First-principles data

- Ge7Si [#215]: GGA-PBEsol alloy formation energy referenced to the Fd-3m phases of germanium and silicon 7.875 meV per atom
- zinc-blende GeSi: HSE (remark: doubtful: it includes the strain energy of another functional's geometry) alloy formation energy referenced to the Fd-3m phases of germanium and silicon 41.71 meV per atom
- Ge3Si5 [#215]: B3LYP (remark: doubtful: it includes the strain energy of another functional's geometry) alloy formation energy referenced to the Fd-3m phases of germanium and silicon 15.45 meV per atom
- Si3Ge [P-4m2]: GGA-PBE alloy formation energy referenced to the Fd-3m phases of germanium and silicon 14.10 meV per atom